Calculated properties

Substitutional palladium on the zirconium site in m-zirconium(IV) oxide (charge +1, spin 1/2, about C1 symmetry, nucleus: Zr with 7 O at 2.05 to 2.36 Å, 2.36 Å from the atom with the most spin) was studied in DD-PBE0 on HSE06 geometries (remark: hardly checked against measurements for such a metal; a lower, rearranged state exists; the isotropic part is numerically unsure by about 3 MHz; the isotropic part lacks core polarization), where its isotropic component of the ⁹¹Zr hyperfine tensor equals 6.57 MHz.